Calculated properties

manganese grain-boundary diffusion along the CSL Σ5 (310)[001] symmetric tilt boundary in face-centred cubic rhodium by DFT (r2SCAN) (remark: this method missed its lab check) → migration energy of the Mn–vacancy pair on Rh sites along [001] 0.99 eV, migration energy of the Mn–vacancy pair on Rh sites along [1-30] 1.12 eV, E_m^[001] (Mn interstitial/interstitialcy) 0.54 eV, E_m^[1-30] (Mn interstitial/interstitialcy) 0.57 eV